Simulation summary

compound & space group & system & method & remark & result \\
\hline
tetragonal Ba$_2$Cd$_2$As$_2$O & I4/mmm & lattice fixed to that of Ba$_2$Mg$_2$As$_2$O & DFT-HSE06 & doubtful & calculated VBM–CBM gap 0.2 eV \\
orthorhombic SiSO & I2$_1$2$_1$2$_1$ & - & PET-OMAD-S (machine-learned potential) & doubtful: the cell and its end members may not have kept one structure & mixing energy relative to SiS$_2$ and SiO$_2$ in the I$\bar{4}$2d structure 88.36 meV atom⁻¹ \\